| formula | symmetry | system | method | remark | result |
|---|---|---|---|---|---|
| trigonal Ag3 Rb1 Te2 | #164 | neutral silver-site vacancy (VAg), 36 atoms/cell | r2SCAN+rVV10 | - | total spin moment m$_{s}$ of the cell 1 μB; highest spin moment of any atom 0.273 μB |
| 4H-ZnS | - | bismuth on the sulfur site (BiS) (site 2 of 2), 1 out of 16 | PBEsol | doubtful: the moment doesn't fit the electron count, so bands are partly filled on this k-mesh | total spin moment m$_{s}$ of the cell 0.556 μB; highest spin moment of any atom 0.126 μB |
| hexagonal Bi1 Se2 Ti1 | #187 | neutral bismuth-site vacancy (VBi), 36 atoms/cell | PBEsol | doubtful | total spin moment m$_{s}$ of the cell 3.275 μB |
| monoclinic Br1 Co1 Te1 | #8 | chlorine on the tellurium site (ClTe), 1 out of 12 | rVV10 | - | total spin moment m$_{s}$ of the cell 1 μB; highest spin moment of any atom 0.600 μB |
| cubic Al1 Pt1 Ta1 | #216 | neutral aluminum-site vacancy (VAl), 24 atoms/cell | TASK | doubtful: the moment doesn't fit the electron count, so bands are partly filled on this k-mesh | total spin moment m$_{s}$ of the cell 1.673 μB; highest spin moment of any atom 0.331 μB |
| orthorhombic Cu$_{2}$ZnSiS$_{4}$ | - | iodine on the sulfur site (IS) (site 1 of 3), 3.12% I doping | LDA | doubtful: the moment doesn't fit the electron count, so bands are partly filled on this k-mesh | total spin moment m$_{s}$ of the cell 0.750 μB; highest spin moment of any atom 0.359 μB |
| zincblende MgSe | - | manganese on the magnesium site (MnMg), 1 out of 27 | PBEsol | - | total spin moment m$_{s}$ of the cell 5 μB; highest spin moment of any atom 4.258 μB |
| trigonal Al4 In2 P3 Sb3 | #156 | silicon on the indium site (SiIn) (next to 3 P and 1 Sb), 1 out of 8 | r2SCAN0 | doubtful | total spin moment m$_{s}$ of the cell 0.000 μB; highest spin moment of any atom 0.002 μB |